Calculated properties

formula	case	method	remark	result
the aqueous equilibrium [TeCl5]⁻ + Cl⁻ ⇌ [TeCl6]²⁻	-	PBE0-D3(BJ)/SMD//B3LYP-D4 with no outer waters	the same calculation in ωB97M-V/SMD missed its lab check; the method's mean absolute error on like measurements is 8.8 log units	log10 of the binding constant at 25 °C 6.9
aqueous complex formation ([Hg(H$_2$O)$_6$]^2+ + NO$_3$^- = [Hg(NO$_3$)(H$_2$O)$_5$]^+ + H$_2$O)	ligand, in any protonation state: nitrate	LC-ωPBE-D3(BJ)/SMD//B3LYP-D4 with no outer waters	the same calculation in ωB97M-V/SMD missed its lab check; the method's mean absolute error on like measurements is 8.8 log units	log10 of the binding constant at 25 °C 0.8
the aqueous equilibrium [Pd(H2O)4]²⁺ + Cl⁻ ⇌ [PdCl(H2O)3]⁺ + H2O	-	ωB97M-V/SMD//B3LYP-D4 with 12 explicit outer waters	this method missed its lab check; the method's mean absolute error on like measurements is 1.8 log units; a structure keeps a stray imaginary mode	log10 of the binding constant at 25 °C 5.0; standard Gibbs energy of reaction at 25 °C -28.4 kJ/mol
ligand-exchange equilibrium [Zn(C$_2$H$_8$N$_2$)(H$_2$O)$_4$]²⁺ + C$_2$H$_8$N$_2$ ⇌ [Zn(C$_2$H$_8$N$_2$)$_2$(H$_2$O)$_2$]²⁺ + 2 H$_2$O in water	ligand, in any protonation state: ethylenediamine	ωB97M-V/SMD//B3LYP-D4 with 12 explicit outer waters plus a DLPNO-CCSD(T) correction found without them	the same calculation in ωB97M-V/SMD missed its lab check; the method's mean absolute error on like measurements is 2.3 log units; a structure keeps a stray imaginary mode	log10 of the binding constant at 25 °C 8.2
the aqueous equilibrium [LaF4(H2O)3]⁻ + F⁻ ⇌ [LaF5]²⁻ + 3 H2O	-	LC-ωPBE-D3(BJ)/SMD//B3LYP-D4 with no outer waters	the same calculation in ωB97M-V/SMD missed its lab check; the method's mean absolute error on like measurements is 8.8 log units	log10 of the binding constant at 25 °C 12.0
aqueous equilibrium [Ti(H2O)7]⁴⁺ + Cl⁻ ⇌ [TiCl(H2O)5]³⁺ + 2 H2O	-	ωB97M-V/SMD//B3LYP-D4 with no outer waters	this method missed its lab check; the method's mean absolute error on like measurements is 8.1 log units	log10 of the binding constant at 25 °C 16.1; standard Gibbs energy of reaction at 25 °C -91.9 kJ/mol
formation of [Fe(C$_2$H$_9$N$_2$)(OH)(H$_2$O)$_4$]³⁺ from [Fe(H$_2$O)$_6$]³⁺ and C$_2$H$_8$N$_2$ in water with loss of H$_2$O	ligand, in any protonation state: ethylenediamine	ωB97M-V/C-PCM//B3LYP-D4 with no outer waters	the same calculation in ωB97M-V/SMD missed its lab check	log10 of the binding constant at 25 °C 25.7
[Pb(H$_2$O)$_6$]²⁺ + C$_3$H$_2$O$_4$²⁻ = [Pb(C$_3$H$_2$O$_4$)(H$_2$O)$_3$] + 3 H$_2$O (aqueous)	ligand, in any protonation state: malonate	r2SCAN-D4/SMD//B3LYP-D4 with 12 explicit outer waters	the same calculation in ωB97M-V/SMD missed its lab check; the method's mean absolute error on like measurements is 1.9 log units	log10 of the binding constant at 25 °C 6.9
the aqueous equilibrium [Co(H2O)6]²⁺ + SO4²⁻ ⇌ [Co(SO4)(H2O)5] + H2O	ligand, in any protonation state: sulfate	ωB97M-V/C-PCM//B3LYP-D4 with no outer waters	the same calculation in ωB97M-V/SMD missed its lab check	log10 of the binding constant at 25 °C 16.4
formation of [Co(NH$_3$)$_4$(H$_2$O)$_2$]³⁺ from [Co(NH$_3$)$_3$(H$_2$O)$_3$]³⁺ and NH$_3$ in water with loss of H$_2$O	-	ωB97M-V/SMD//B3LYP-D4 with 12 explicit outer waters	this method missed its lab check; the method's mean absolute error on like measurements is 1.8 log units; a species may have a lower form	log10 of the binding constant at 25 °C 7.2; standard Gibbs energy of reaction at 25 °C -41.0 kJ/mol
aqueous-phase complexation of [ScF$_4$(H$_2$O)$_2$]⁻ with F⁻ yielding [ScF$_5$(H$_2$O)]²⁻ and H$_2$O	-	PBE0-D3(BJ)/SMD//B3LYP-D4 with 12 explicit outer waters	the same calculation in ωB97M-V/SMD missed its lab check; the method's mean absolute error on like measurements is 2.2 log units	log10 of the binding constant at 25 °C 1.7
aqueous-phase conversion of [In(H$_2$O)$_6$]³⁺ to [In(C$_2$H$_8$N$_2$)(H$_2$O)$_4$]³⁺ by uptake of neutral C$_2$H$_8$N$_2$ and loss of 2 H$_2$O	ligand, in any protonation state: ethylenediamine	ωB97M-V/SMD//B3LYP-D4 with no outer waters	this method missed its lab check; the method's mean absolute error on like measurements is 8.1 log units	log10 of the binding constant at 25 °C 16.7; standard Gibbs energy of reaction at 25 °C -95.5 kJ/mol
aqueous complexation reaction [SnCl(H$_2$O)$_3$]⁺ + Cl⁻ = [SnCl$_2$(H$_2$O)$_2$]⁰ + H$_2$O	-	ωB97M-V/SMD//B3LYP-D4 with 12 explicit outer waters plus a DLPNO-CCSD(T) correction found without them	the same calculation in ωB97M-V/SMD missed its lab check; the method's mean absolute error on like measurements is 2.3 log units	log10 of the binding constant at 25 °C -0.1
aqueous complex formation ([Sn(H$_2$O)$_5$]^2+ + H$_2$PO$_4$^- = [Sn(H$_2$PO$_4$)(H$_2$O)$_4$]^+ + H$_2$O)	ligand, in any protonation state: phosphate	r2SCAN-D4/SMD//B3LYP-D4 with 12 explicit outer waters	the same calculation in ωB97M-V/SMD missed its lab check; the method's mean absolute error on like measurements is 1.9 log units	log10 of the binding constant at 25 °C -1.3
formation of [Ga(CHN$_4$)(H$_2$O)$_5$]²⁺ from [Ga(H$_2$O)$_6$]³⁺ and CHN$_4$⁻ in aqueous solution with release of H$_2$O	ligand, in any protonation state: tetrazolate	ωB97M-V/SMD//B3LYP-D4 with no outer waters	this method missed its lab check; the method's mean absolute error on like measurements is 8.1 log units	log10 of the binding constant at 25 °C 9.4; standard Gibbs energy of reaction at 25 °C -53.7 kJ/mol
complex formation equilibrium C$_3$H$_4$N$_2$ + [Pt(H$_2$O)$_4$]²⁺ ⇌ [Pt(C$_3$H$_4$N$_2$)(H$_2$O)$_3$]²⁺ + H$_2$O in aqueous medium	ligand, in any protonation state: pyrazole	r2SCAN-D4/SMD//B3LYP-D4 with 12 explicit outer waters	the same calculation in ωB97M-V/SMD missed its lab check; the method's mean absolute error on like measurements is 1.9 log units	log10 of the binding constant at 25 °C 12.7
aqueous-phase conversion of [Ga(H$_2$O)$_6$]³⁺ to [Ga(C$_4$H$_5$NO$_4$)(H$_2$O)$_3$]⁺ by uptake of C$_4$H$_5$NO$_4$²⁻ and loss of 3 H$_2$O	ligand, in any protonation state: iminodiacetate	r2SCAN-D4/SMD//B3LYP-D4 with no outer waters	the same calculation in ωB97M-V/SMD missed its lab check; the method's mean absolute error on like measurements is 8.8 log units	log10 of the binding constant at 25 °C 33.8
aqueous equilibrium [HfCl2(H2O)5]²⁺ + Cl⁻ ⇌ [HfCl3(H2O)5]⁺	-	ωB97M-V/C-PCM//B3LYP-D4 with no outer waters	the same calculation in ωB97M-V/SMD missed its lab check	log10 of the binding constant at 25 °C 11.2
[Ni(H$_2$O)$_6$]²⁺ + C$_2$H$_2$O$_2$S²⁻ = [Ni(C$_2$H$_2$O$_2$S)(H$_2$O)$_4$] + 2 H$_2$O (aqueous)	ligand, in any protonation state: thioglycolate	r2SCAN-D4/SMD//B3LYP-D4 with no outer waters	the same calculation in ωB97M-V/SMD missed its lab check; the method's mean absolute error on like measurements is 8.8 log units	log10 of the binding constant at 25 °C 24.7
aqueous equilibrium [Cu(H2O)4]⁺ + C6H6NO6³⁻ ⇌ [Cu(C6H6NO6)(H2O)]²⁻ + 3 H2O	ligand, in any protonation state: nitrilotriacetate	LC-ωPBE-D3(BJ)/SMD//B3LYP-D4 with no outer waters	the same calculation in ωB97M-V/SMD missed its lab check; the method's mean absolute error on like measurements is 8.8 log units	log10 of the binding constant at 25 °C 18.9
aqueous complexation reaction Mn(HO$_2$)(H$_2$O)$_5$⁺ + HO$_2$⁻ = Mn(HO$_2$)$_2$(H$_2$O)$_4$⁰ + H$_2$O	ligand, in any protonation state: peroxide	ωB97M-V/SMD//B3LYP-D4 with 12 explicit outer waters	this method missed its lab check; the method's mean absolute error on like measurements is 1.8 log units	log10 of the binding constant at 25 °C 0.1; standard Gibbs energy of reaction at 25 °C -0.7 kJ/mol
formation of [Ir(NH$_3$)$_4$(H$_2$O)$_2$]³⁺ from [Ir(NH$_3$)$_3$(H$_2$O)$_3$]³⁺ and NH$_3$ in water with loss of H$_2$O	-	ωB97M-V/SMD//B3LYP-D4 with 12 explicit outer waters plus a DLPNO-CCSD(T) correction found without them	the same calculation in ωB97M-V/SMD missed its lab check; the method's mean absolute error on like measurements is 2.3 log units	log10 of the binding constant at 25 °C 9.4
[Cu(H$_2$O)$_4$]⁺(aq) + C$_6$H$_{15}$NO$_3$(aq) ⇌ [Cu(C$_6$H$_{15}$NO$_3$)(H$_2$O)]⁺(aq) + 3 H$_2$O	ligand, in any protonation state: triethanolamine	LC-ωPBE-D3(BJ)/SMD//B3LYP-D4 with no outer waters	the same calculation in ωB97M-V/SMD missed its lab check; the method's mean absolute error on like measurements is 8.8 log units	log10 of the binding constant at 25 °C 9.8
displacement of 2 H$_2$O from [Cu(H$_2$O)$_6$]²⁺(aq) by C$_3$H$_3$N$_2$⁻(aq) to form [Cu(C$_3$H$_4$N$_2$)(OH)(H$_2$O)$_3$]⁺(aq)	ligand, in any protonation state: pyrazole	ωB97M-V/C-PCM//B3LYP-D4 with no outer waters	the same calculation in ωB97M-V/SMD missed its lab check	log10 of the binding constant at 25 °C 20.7
aqueous-phase conversion of [La(H$_2$O)$_9$]³⁺ to [La(C$_6$H$_4$O$_2$)(H$_2$O)$_7$]⁺ by uptake of C$_6$H$_4$O$_2$²⁻ and loss of 2 H$_2$O	ligand, in any protonation state: catecholate	r2SCAN-D4/SMD//B3LYP-D4 with no outer waters	the same calculation in ωB97M-V/SMD missed its lab check; the method's mean absolute error on like measurements is 8.8 log units	log10 of the binding constant at 25 °C 20.3
the aqueous equilibrium [Ag(H2O)5]⁺ + C2H3O2⁻ ⇌ [Ag(C2H3O2)(H2O)2] + 3 H2O	ligand, in any protonation state: acetate	DLPNO-CCSD(T)/CBS//B3LYP-D4 plus ωB97M-V/SMD solvation with no outer waters	the same calculation in ωB97M-V/SMD missed its lab check; the method's mean absolute error on like measurements is 9.5 log units; a structure keeps a stray imaginary mode	log10 of the binding constant at 25 °C 7.5
complex formation equilibrium NH$_3$ + [Fe(NH$_3$)(H$_2$O)$_5$]²⁺ ⇌ [Fe(NH$_3$)$_2$(H$_2$O)$_4$]²⁺ + H$_2$O in aqueous medium	-	r2SCAN-D4/SMD//B3LYP-D4 with no outer waters	the same calculation in ωB97M-V/SMD missed its lab check; the method's mean absolute error on like measurements is 8.8 log units	log10 of the binding constant at 25 °C 3.4
addition of one HS⁻ ligand to [Cu(H$_2$O)$_4$]⁺ in water to form neutral [Cu(HS)(H$_2$O)] with loss of 3 H$_2$O	ligand, in any protonation state: sulfide	ωB97M-V/SMD//B3LYP-D4 with no outer waters	this method missed its lab check; the method's mean absolute error on like measurements is 8.1 log units	log10 of the binding constant at 25 °C 19.4; standard Gibbs energy of reaction at 25 °C -110.9 kJ/mol
formation of [Ga(NCS)(H$_2$O)$_5$]²⁺ from [Ga(H$_2$O)$_6$]³⁺ and NCS⁻ in aqueous solution with release of H$_2$O	ligand, in any protonation state: thiocyanate	r2SCAN-D4/SMD//B3LYP-D4 with 12 explicit outer waters	the same calculation in ωB97M-V/SMD missed its lab check; the method's mean absolute error on like measurements is 1.9 log units	log10 of the binding constant at 25 °C -2.6
the aqueous equilibrium [MoCl(H2O)5]²⁺ + Cl⁻ ⇌ [MoCl2(H2O)4]⁺ + H2O	-	ωB97M-V/SMD//B3LYP-D4 with 12 explicit outer waters	this method missed its lab check; the method's mean absolute error on like measurements is 1.8 log units	log10 of the binding constant at 25 °C 0.4; standard Gibbs energy of reaction at 25 °C -2.0 kJ/mol
aqueous equilibrium [TeF5]⁻ + F⁻ ⇌ [TeF6]²⁻	-	ωB97M-V/SMD//B3LYP-D4 with no outer waters	this method missed its lab check; the method's mean absolute error on like measurements is 8.1 log units	log10 of the binding constant at 25 °C -5.1; standard Gibbs energy of reaction at 25 °C 28.9 kJ/mol
[Cu(H$_2$O)$_4$]⁺(aq) + C$_3$H$_{10}$N$_2$(aq) ⇌ [Cu(C$_3$H$_{10}$N$_2$)(H$_2$O)]⁺(aq) + 3 H$_2$O	ligand, in any protonation state: 1,3-diaminopropane	ωB97M-V/SMD//B3LYP-D4 with no outer waters	this method missed its lab check; the method's mean absolute error on like measurements is 8.1 log units	log10 of the binding constant at 25 °C 12.2; standard Gibbs energy of reaction at 25 °C -69.9 kJ/mol